- beta-Ga2O3 [C2/m], vacancy of Ga next to interstitial H, charge -2, at a 4-fold site of Ga, 4-fold site of Ga and a 4-fold site of Ga, C1 symmetry: PBEsol at r²SCAN's lattice bond length H-O (at the defect) 0.989 Å, distance H···O (to the nearest acceptor that the defect's H faces) 2.015 Å
- α-quartz SiO<sub>2</sub> [P3<sub>2</sub>21], Zr<sub>Si</sub>-H<sub>i</sub>, charge +1, C1 symmetry: RPBE at r²SCAN's lattice bond length H-O (at the defect) 0.995 Å, distance H···O (to the nearest acceptor that the defect's H faces) 1.954 Å
- monoclinic HfO<sub>2</sub> [P2<sub>1</sub>/c], Y<sub>Hf</sub>-H<sub>i</sub>, charge 0, C1 symmetry: PBEsol at r²SCAN's lattice bond length H-O (at the defect) 0.997 Å, distance H···O (to the nearest acceptor that the defect's H faces) 1.828 Å
- wurtzite ZnO, Mg<sub>Zn</sub>-H<sub>i</sub>, charge +1, Cs symmetry: RPBE at r²SCAN's lattice bond length H-O (at the defect) 0.971 Å, distance H···O (to the nearest acceptor that the defect's H faces) 2.489 Å, mean distance from Mg to 4 O neighbours (for the defect's Mg) 1.955 Å
- monoclinic ZrO<sub>2</sub>, F<sub>i</sub>-H<sub>i</sub>, charge 0, C1 symmetry: HSE06 at r²SCAN's lattice (remark: the structure may be metastable in r2SCAN) bond length H-O (at the defect) 0.967 Å, distance H···O (to the nearest acceptor that the defect's H faces) 1.843 Å, bond length F-Zr (the shortest at the defect) 2.120 Å
- anatase TiO<sub>2</sub>, F<sub>O</sub>-H<sub>i</sub>, charge +2, C1 but nearly Cs symmetry: PBEsol at r²SCAN's lattice (remark: the defect's name may not fit its relaxed structure) bond length H-O (at the defect) 0.991 Å, distance H···O (to the nearest acceptor that the defect's H faces) 2.112 Å, mean distance from F to 2 Ti neighbours (for the defect's F) 2.074 Å
- hafnon (HfSiO<sub>4</sub>), B<sub>Si</sub>-H<sub>i</sub>, charge 0, C1 symmetry: PBEsol at r²SCAN's lattice bond length H-O (at the defect) 0.989 Å, distance H···O (to the nearest acceptor that the defect's H faces) 2.252 Å, mean distance from B to 3 O neighbours (for the defect's B) 1.415 Å
- ordered Hf<sub>0.5</sub>Zr<sub>0.5</sub>O<sub>2</sub> [Pc], Si<sub>Hf</sub>-H<sub>i</sub>, polar orthorhombic phase, Hf and Zr in alternate (001) planes, charge +1, C1 symmetry: PBEsol at r²SCAN's lattice (remark: the structure may be metastable in r2SCAN) bond length H-O (at the defect) 0.999 Å, distance H···O (to the nearest acceptor that the defect's H faces) 1.75 Å, mean distance from Si to 5 O neighbours (for the defect's Si) 1.825 Å
- periclase (MgO), B<sub>Mg</sub>-H<sub>i</sub>, charge +2, Cs symmetry: HSE06 at r²SCAN's lattice bond length H-O (at the defect) 0.970 Å, distance H···O (to the nearest acceptor that the defect's H faces) 2.311 Å, mean distance from B to 3 O neighbours (for the defect's B) 1.395 Å